Simulation summary

r²SCAN gives NiBe3Al2 (space group Cmcm, orthorhombic) a formation energy of -0.30 eV per atom.
HSE06 predicts that YBiOSe2 (space group P-3m1, trigonal) has a theoretical band gap of 2.03 eV.
r²SCAN gives Ti6BiSb (space group Pm-3, cubic) a theoretical band gap of 0.00 eV.
r2SCAN+rVV10 gives Ba5Te4Se (space group I4/m, tetragonal) a volume of 41.7 Å³ per atom.